Simulation summary

Formula; Symmetry; Theory; Result; observed
manganese (Mn); I-43m; r2SCAN; "unscreened Drude plasma energy 1.29 eV; lowest plasmon energy 12.78 eV; plasmonic quality factor −ε1/ε2 at 633 nm 0.00; solar absorptance of an opaque sample 44 %; luminous transmittance T_lum for a 10 nm thin film 27 %; ⟨ε2^inter⟩ (800–2500 nm) 43"; -
Bi2OSe2; Cmc2_1; r²SCAN+rVV10 shifted to the HSE06 gap; "refractive index n (λ → ∞) 3.48; electronic contribution to the dielectric constant 12.1; optical constant n at 589 nm 4.50; birefringence Δn at long wavelengths 0.327; birefringence at 589 nm 0.638; direct absorption onset at α = 1 μm⁻¹ 1.90 eV"; -
CsRbHgCl4; P21/m; r²SCAN+rVV10 shifted to the HSE06 gap; "principal refractive index at 589 nm (axis inclined 50° to c) 1.74; RI at 589 nm (along b) 1.76; n(589 nm) at 27° from the a axis 1.77"; -
Mo2InLaO8; P-3m1; r²SCAN+U; "zz component of the La electric-field-gradient tensor in its principal axis system -12.8 ×10²¹ V/m²; EFG asymmetry parameter η at the La site 0.00; La quadrupolar coupling constant CQ (absolute value) 63.6 MHz; max. NQR freq. (La) 13.6 MHz; zz component of the In electric-field-gradient tensor in its principal axis system -4.49 ×10²¹ V/m²; EFG asymmetry parameter η at the In site 0.00"; -
Co7V3; C2/m; r2SCAN; "3d-projected electron count per V site in the occupied bands 3.9; V 3d-band center vs. EF (occupied states) -2.68 eV; 3d-projected electron count per Co site in the occupied bands 7.9; Co 3d-band center vs. EF (occupied states) -2.33 eV"; -
CdCr2P4O14; P-1; r²SCAN+U; electron effective mass 1.80 m_0; -
C22H34CoN2O20Zn; P-1; r²SCAN+U+rVV10; "effective electron mass at 3° to the a direction 5.7 m_0; electron effective mass me* at 9° to [01−1] 10 m_0; electron effective mass me* at 9° to [011] 20 m_0"; -
Pb3O2I2; Pnma; r²SCAN+rVV10; "average Bader volume of Pb 26.2 Å^3; average Bader volume of O 14.2 Å^3; average Bader volume of I 46.1 Å^3"; -
MgAuGe; F-43m; r2SCAN; "unscreened Drude plasma energy 6.53 eV; lowest plasmon energy 2.29 eV; transparency window width above the plasmon energy 0.00 eV; plasmonic quality factor −ε1/ε2 at 633 nm 1.2; solar absorptance of an opaque sample 38 %; luminous transmittance T_lum for a 10 nm thin film 64 %"; -
dipotassium imidodisulfate (K2NHS2O6); C2/c; r2SCAN; electron effective mass 0.56 m_0; -
Pt3I8; P41212; r²SCAN+rVV10; "average Bader volume of Pt 20.2 Å^3; average Bader volume of I 38.0 Å^3"; -
HfRb2S3; Cmcm; r²SCAN+rVV10; energy separation between the two highest valence bands 0.10 eV; -
Ni3Cu3Te8; R-3m; r2SCAN; "plasma energy 3.64 eV; r.m.s. Fermi speed 4.30 ×10⁵ m/s; ρλ 17.7 ×10⁻¹⁶ Ω m²; minimum unscreened plasma frequency 3.53 eV; largest principal plasma frequency 3.70 eV; resistivity × MFP along the best axis 17.3 ×10⁻¹⁶ Ω m²"; -
C13H18BF4NO2; P2_1; r²SCAN+rVV10 shifted to the HSE06 gap; "refractive index n (λ → ∞) 1.61; electronic contribution to the dielectric constant 2.58; optical constant n at 589 nm 1.63; birefringence Δn at long wavelengths 0.099; birefringence at 589 nm 0.112; Abbe value 37"; -
GaFeMnNb; F-43m; r2SCAN; "Im ε_inter at ħω = 3 eV 18; Im ε_inter at ħω = 5 eV 12"; -
Li2Al2Si4O11(OH)2·H2O; P1; r2SCAN; formation energy from the elements -2.49 eV per atom; -
Mg2Ag12Ga7; P-3; r2SCAN; "zz component of the Mg electric-field-gradient tensor in its principal axis system -0.33 ×10²¹ V/m²; EFG asymmetry parameter η at the Mg site 0.00; Mg quadrupolar coupling constant CQ (absolute value) 1.57 MHz; max. NQR freq. (Mg) 0.470 MHz"; -
tachyhydrite (CaMg2Cl6·12H2O); -; r²SCAN+rVV10 shifted to the HSE06 gap; "index of refraction at 589 nm for light polarized perpendicular to the c-axis 1.57; RI at 589 nm (along c) 1.55"; refractive index = 1.52 (tachyhydrite, at 589 nm, in the basal plane), refractive index = 1.512 (tachyhydrite, at 589 nm, along c)
Ni3Sc; Pm-3m; r2SCAN; "unscreened Drude plasma energy 4.07 eV; lowest plasmon energy 13.15 eV; solar absorptance of an opaque sample 42 %; luminous transmittance T_lum for a 10 nm thin film 13 %; ⟨ε2^inter⟩ (800–2500 nm) 24"; -
Fe2MgBiO6; R3; r²SCAN+U; "rigidity modulus 71.8 GPa; modulus of elasticity in tension 187 GPa; Poisson ratio 0.30; crystal density 6.47 g/cm3; K 157 GPa; universal anisotropy index A^U 0.17"; -
ReScLi2N4; I2_12_12_1; r2SCAN; energy separation between the two highest valence bands 0.48 eV; -
LuFePoO6; P-31c; r²SCAN+U; magnetization M 0.00 μB/atom; -
GaIn6Ca; P4/mmm; r2SCAN; V/N 25.3 Å³ per atom; -
Pd2CaSi3; C2/m; r2SCAN; "Im ε_inter at ħω = 0.5 eV 83; Im ε_inter at ħω = 0.75 eV 53; Im ε_inter at ħω = 1 eV 36; Im ε_inter at ħω = 1.25 eV 24; Im ε_inter at ħω = 1.5 eV 21; Im ε_inter at ħω = 2 eV 17"; -